Calculated properties

Task: estimate the DFT-LDA result for CsKMnCl4Br2 (space group I-4m2) (remark: doubtful: it includes the strain energy of another functional's geometry).
Answer: K2MnCl4Br2–Cs2MnCl4Br2 mixing energy (I4/mmm endmembers as reference) 8.045 meV per atom